monoclinic Ag2HgSiTeS3 in No. 8; HSE06+SOC; undoped carriers of each sign (600 K) 8.2e+14 per cm³; undoped carriers of each sign (900 K) 5.6e+16 per cm³
BaV2O6 in C2/m, electrons; r2SCAN+SOC (remark: The electrons are so heavy that they may hop rather than move in bands, which the calculation assumes); Seebeck coefficient at 300 K (doping 1e+18 per cm³) -879 μV/K; Seebeck coefficient at 300 K (doping 1e+19 per cm³) -680 μV/K; Seebeck coefficient at 300 K (doping 1e+20 per cm³) -482 μV/K; Seebeck coefficient at 300 K (doping 1e+21 per cm³) -283 μV/K